According to DFT-LDA, orthorhombic potassium peroxide [Cmce] (+1.5% uniaxial deformation along [100]) has an electron effective mass m* of 0.96 m_e.
At the GGA-PBEsol level, PbCd3SeTe3 [Pmm2] shows an electron effective mass m* of 0.25 m_e.
According to r²SCAN, trigonal Ba₃HfTiMnO₉ [P3m1] (remark: doubtful) has an electron effective mass m* of 0.81 m_e.
At the r²SCAN level, rocksalt barium oxide (sheared by +4.5% between the [001] and [110] axes) (remark: doubtful) shows an electron effective mass m* of 0.50 m_e. Experimentally, unstrained BaO (phase not stated) has an electron mass of 0.86 m_e (500 to 700 K, polaron, Hall mobility).
At the HSE06+D3(BJ) level, triclinic CH₈N₄O₄S [P1̄] (remark: doubtful) shows an electron effective mass m* of 6.04 m_e.
According to vdW-DF3-opt2, tetragonal PbHgSe₂ [I4̄2d] has an electron effective mass m* of 0.42 m_e.
According to HISS, PbSnS2 [Amm2] (+1% biaxial strain in the (001) plane) has an electron effective mass m* of 0.21 m_e.
According to HSE06+D3, orthorhombic SeO₂Cl₂ [Fdd2] (at 4 gigapascals) has an electron effective mass m* of 0.63 m_e.
At the r2SCAN+rVV10+SOC level, rhombohedral ZrTeFI [R3m] shows an electron effective mass m* of 1.25 m_e.
At the OFR2 level, monoclinic Ba₂Ag₂S₂Se [C2/m] shows an electron effective mass m* of 0.30 m_e.
At the HSE level, chalcopyrite AgInS2 [I-42d] shows an electron effective mass m* of 0.16 m_e.
At the r2SCAN+rVV10 level, CdBe3Se2Te2 [R3m] shows an electron effective mass m* of 0.21 m_e.
At the HSE level, orthorhombic lead metagermanate [Pmmn] shows an electron effective mass m* of 0.42 m_e.
According to HSE, monoclinic RbZn₂I₅ [C2] has an electron effective mass m* of 0.36 m_e.
According to rVV10, monoclinic Si₂H₇NS [Cc] has an electron effective mass m* of 0.58 m_e.
According to HSE, rhombohedral NaYIn₂Br₆ [R3] (remark: doubtful) has an electron effective mass m* of 1.10 m_e.
According to mBJ+SOC, tetragonal aluminium sulfide [I4₁md] (lattice fixed to that of Al₂Se₃) has an electron effective mass m* of 0.42 m_e.
At the r²SCAN level, Ta4Ir5Sb5 [I-4] shows an electron effective mass m* of 0.58 m_e.
At the GGA-PBEsol level, rhombohedral cesium tribromide [R3̄m] shows an electron effective mass m* of 1.26 m_e.
According to WC, rhombohedral Rb₂KAu₃Bi₂ [R3̄m] has an electron effective mass m* of 0.31 m_e.
At the GAM level, tetragonal NaTl₂TaSe₄ [I4̄2m] shows an electron effective mass m* of 0.61 m_e.
According to HSE, Cd3Zn2STe4 [Cm] (at 3 GPa) has an electron effective mass m* of 0.12 m_e.
At the AM05 level, monoclinic ordered Ga₀.₅Al₀.₅N [Cm] shows an electron effective mass m* of 0.25 m_e.
According to DFT-LDA, C4H6N4O3S2 [P-1] (-1.5% biaxial strain in the (100) plane, other dimensions held) (remark: doubtful) has an electron effective mass m* of 3.12 m_e.
According to DFT-LDA, scheelite-type PWO [I4₁/a] (+1% uniaxial deformation along [001]) has an electron effective mass m* of 0.92 m_e.
According to BEEF-vdW, Cd3Zn2S2Te3 [Imm2] has an electron effective mass m* of 0.07 m_e.
At the GGA-PBEsol level, RbAg3S2 [C2/m] (remark: doubtful: the gap is so narrow that the bands may be inverted) shows an electron effective mass m* of 0.15 m_e.
According to rSCAN, monoclinic AgAlPbS₄ [C2] has an electron effective mass m* of 0.27 m_e.
According to r²SCAN, orthorhombic MgCu₂SiS₄ [Pmn2₁] ((001) biaxial strain, ε∥ = +1%, ε⊥ = 0) has an electron effective mass m* of 0.27 m_e.
According to HSE, Sc2Al3BN6 [R3] (+2% biaxial strain in the (0001) plane) has an electron effective mass m* of 1.08 m_e.
At the rev-vdW-DF2 level, trigonal HfSnS₄ [P3̄m1] shows an electron effective mass m* of 0.52 m_e.
At the HSE level, orthorhombic MgHg₂Zn₃Te₆ [Pmm2] (at 2 gigapascals) shows an electron effective mass m* of 0.10 m_e.